LAK on r2SCAN geometries run on 4H-SiC (P63mc) with Te on 6.25% of the Si sites (3.0×10²¹ cm⁻³), periodic array of neutral dopants, site beside 4 C (quasi-cubic), at the undoped r2SCAN lattice, site symmetry m, no spin-orbit coupling (remark: not checked against measurements; its carriers are neither clearly free nor bound) finished: theoretical mean energy of the Te p level in the gap (above the valence band edge) = 2.35 eV, theoretical bottom of the Te p level in the gap (above the valence band edge) = 1.52 eV, theoretical top of the Te p level in the gap (above the valence band edge) = 2.81 eV, occupation of the in-gap Te p state = 94 %, share on Te of the Te p level in the gap = 36 %